crystal, case, theory, remark, result
polar dissociation of an isolated IrF₄ molecule to IrF₃⁺ and F⁻ by electron impact, -, ωB97M-V//ωB97X-D3(BJ), "not checked against measurements; includes a large, rough spin-orbit shift; a ground state's spin is unsure", thermochemical threshold Eth(0 K) 11.27 eV
alpha-BeO, "H-for-O substitution (H_O), in the q = +1 charge state", HSE06 (partly with r2SCAN force constants) + T-matrix, not checked against measurements; the defect's scattering is probably a little low; a weak resonance can come from the cell's size, ν_res for phonon scattering 6.2 THz